According to r2SCAN+D4, LiBr(ClO₂) (C2/m, #12) has a lowest zone-centre optical mode frequency of 46 cm-1 and a highest optical phonon frequency for q → 0 including the nonanalytic term of 914 cm-1.

According to r2SCAN+rVV10, CsRb2I6Br (Cm) has a lowest zone-centre optical mode frequency of 28 cm-1 and a highest optical phonon frequency for q → 0 including the nonanalytic term of 169 cm-1.